First-principles data

According to MACE-MPA-0 (machine-learned potential), Ni$_{3}$InBi (P$\bar{6}$m2, #187) has a lowest Γ-point phonon frequency excluding acoustic modes (imaginary reported as negative) of 49.77 1/cm.
At the MACE-MPA-0+D3(BJ) (machine-learned potential) level, LiCuO (I4/mmm, #139) shows a lowest Γ-point phonon frequency excluding acoustic modes (imaginary reported as negative) of 91.58 1/cm.
According to GGA-PBE, SrSc$_{2}$NbO$_{6}$ (R32, #155) (at 3 GPa) has an electronic DOS g(E$_{F}$) of 0.650 states/eV per atom.
According to PET-MAD-S 1.6 (machine-learned potential), B$_{2}$NP (R3m, #160) has a C$_{44}$ of 177.4 GPa.
At the LAK level, 27R-silicon carbide (R3m, #160) (+1% biaxial strain in the (0001) plane) shows a calculated bandgap of 2.81 eV. Measurements on unstrained SiC (2H, P63mc) find a band gap of 3.2 eV.
At the GGA-PBE level, calcite-type zinc carbonate (+1.5% biaxial strain in the (10-10) plane) shows a c lattice constant of 15.47 Å, a density of 4.187 g/cc, a ⟨d$_{NN}$⟩ of 1.463 Å, a shortest center-to-vertex distance in the Zn coordination polyhedron of 2.125 Å, a d$_{max}$ from Zn to its first coordination shell of 2.188 Å and a lattice strain perpendicular to the (10$\bar{1}$0) planes of -1.125 %. As measured, unstrained ZnCO3 (R-3c) has a density of 4440 kg/m³. As measured, unstrained ZnCO3 (smithsonite, R-3c) has a = 4.66, c = 15.02 Å.
At the GGA-PBEsol level, GeSi2O6 (C222) (+0.8% biaxial strain in the (010) plane) shows a d$_{max}$ from Si to its first coordination shell of 1.632 Å and a lattice strain perpendicular to the (010) planes of -1.026 %.
At the GGA-PBE level, a 2D sheet of ScSbSeTe$_{2}$ shows a calculated E$_{g}$^dir of 1.192 eV.